Simulation summary

Within GGA-PBEsol, α-PbO₂-structured TiO₂ with 2 Ti replaced by Al and 2 O replaced by F in a cell of 8 formula units (most stable of the configurations tested, unstressed) (remark: the same calculation in r2SCAN+rVV10 missed its lab check; these methods wrongly put other TiO2 phases below rutile; the α-PbO2-type cell's phonons weren't tested) is found to have a ΔE vs. rutile of 14.2 meV per formula unit.
Al-doped anatase TiO₂ with 4 Al substituting for Ti and 2 oxygen vacancies per 12 formula units (most stable of the configurations tested, unstressed) was studied in GGA-PBEsol (remark: the same calculation in r2SCAN+rVV10 missed its lab check; these methods wrongly put other TiO2 phases below rutile), where its ΔE vs. rutile equals -131.3 meV per formula unit.
Within GGA-PBEsol, Ge-doped brookite TiO₂ (2 Ge on Ti sites per 8 f.u.) (single quasirandom configuration, fully relaxed at zero pressure) (remark: the same calculation in r2SCAN+rVV10 missed its lab check; these methods wrongly put other TiO2 phases below rutile; the brookite cell's phonons weren't tested) is found to have a ΔE vs. rutile of -20.6 meV per formula unit.
Within r2SCAN+rVV10, α-PbO₂-structured TiO₂ with 1 Ti replaced by Pb and 2 O replaced by F in a cell of 8 formula units (most stable of the configurations tested, unstressed) (remark: this method missed its lab check; the α-PbO2-type cell is partly reconstructed; functionals give different forms of the α-PbO2-type cell; these methods wrongly put other TiO2 phases below rutile; the α-PbO2-type cell's phonons weren't tested) is found to have a ΔE vs. rutile of -11.4 meV per formula unit.
Mg-doped anatase TiO₂ with 2 Mg substituting for Ti and 2 oxygen vacancies per 8 formula units (most stable of the configurations tested, unstressed) was studied in GGA-PBEsol (remark: the same calculation in r2SCAN+rVV10 missed its lab check; the rutile cell is probably only metastable; the anatase cell is probably only metastable; the anatase cell is partly reconstructed; these methods wrongly put other TiO2 phases below rutile), where its ΔE vs. rutile equals -222.1 meV per formula unit.
Within r2SCAN+rVV10, anatase TiO2 with 1 Ba for Ti and 2 F for O in 16 formula units (lowest arrangement found, stress-free) (remark: this method missed its lab check; the rutile cell is partly reconstructed; the rutile cell can't hold a distortion that may lower it; these methods wrongly put other TiO2 phases below rutile) is found to have a ΔE vs. rutile of -111.5 meV per formula unit.
Within LDA, anatase TiO2 with 2 La for Ti and 2 F for O in 8 formula units (lowest arrangement found, stress-free) (remark: the same calculation in r2SCAN+rVV10 missed its lab check; the rutile cell is partly reconstructed; the anatase cell is partly reconstructed; these methods wrongly put other TiO2 phases below rutile) is found to have a ΔE vs. rutile of -180.7 meV per formula unit.
Within LDA, an anatase cell of 8 TiO₂ units with 1 Al and 1 Sb occupying Ti positions (most stable of the configurations tested, unstressed) (remark: the same calculation in r2SCAN+rVV10 missed its lab check; these methods wrongly put other TiO2 phases below rutile) is found to have a ΔE vs. rutile of 22.5 meV per formula unit.
Within LDA, α-PbO2-type TiO2 with 2 In for Ti and 2 Cl for O in 8 formula units (lowest arrangement found, stress-free) (remark: the same calculation in r2SCAN+rVV10 missed its lab check; the α-PbO2-type cell is partly reconstructed; these methods wrongly put other TiO2 phases below rutile; the α-PbO2-type cell's phonons weren't tested) is found to have a ΔE vs. rutile of 30.4 meV per formula unit.
Within HSE06 on r2SCAN+rVV10 geometries, an anatase cell of 16 TiO₂ units with scandium replacing 1 of the titanium atoms and 1 H in the interstices (most stable of the configurations tested, unstressed) (remark: the same calculation in r2SCAN+rVV10 missed its lab check; the rutile cell can't hold a distortion that may lower it; these methods wrongly put other TiO2 phases below rutile) is found to have a ΔE vs. rutile of -79.7 meV per formula unit.
Within LDA, α-PbO₂-structured TiO₂ with 2 Sc_Ti and 2 Sb_Ti substitutions in 8 formula units (most stable of the configurations tested, unstressed) (remark: the same calculation in r2SCAN+rVV10 missed its lab check; the α-PbO2-type cell is partly reconstructed; these methods wrongly put other TiO2 phases below rutile; the α-PbO2-type cell's phonons weren't tested) is found to have a ΔE vs. rutile of -63.0 meV per formula unit.
Within GGA-PBEsol, the 8-formula-unit anatase TiO₂ supercell with 3 Si substituted for Ti (single quasirandom configuration, fully relaxed at zero pressure) (remark: the same calculation in r2SCAN+rVV10 missed its lab check; these methods wrongly put other TiO2 phases below rutile) is found to have a ΔE vs. rutile of -8.2 meV per formula unit.
TiO₂ (anatase, 16 f.u.) with 1 of the Ti sites occupied by Mg and 1 of the O sites vacant (most stable of the configurations tested, unstressed) was studied in GGA-PBEsol (remark: the same calculation in r2SCAN+rVV10 missed its lab check; these methods wrongly put other TiO2 phases below rutile), where its ΔE vs. rutile equals -44.2 meV per formula unit.
α-PbO₂-structured TiO₂ with 1 Ti replaced by Mg and 2 O replaced by F in a cell of 16 formula units (most stable of the configurations tested, unstressed) was studied in GGA-PBEsol (remark: the same calculation in r2SCAN+rVV10 missed its lab check; these methods wrongly put other TiO2 phases below rutile; the α-PbO2-type cell's phonons weren't tested), where its ΔE vs. rutile equals -13.0 meV per formula unit.
α-PbO₂-structured TiO₂ with 2 Ti replaced by Y and 2 O replaced by F in a cell of 8 formula units (most stable of the configurations tested, unstressed) was studied in LDA (remark: the same calculation in r2SCAN+rVV10 missed its lab check; the rutile cell is partly reconstructed; the α-PbO2-type cell is partly reconstructed; these methods wrongly put other TiO2 phases below rutile; the α-PbO2-type cell's phonons weren't tested), where its ΔE vs. rutile equals -223.0 meV per formula unit.
Ga-doped anatase TiO₂ (3 Ga substituting for Ti and 1 interstitial Ga per 16 formula units) (most stable of the configurations tested, unstressed) was studied in LDA (remark: the same calculation in r2SCAN+rVV10 missed its lab check; the rutile cell can't hold a distortion that may lower it; these methods wrongly put other TiO2 phases below rutile), where its ΔE vs. rutile equals 20.1 meV per formula unit.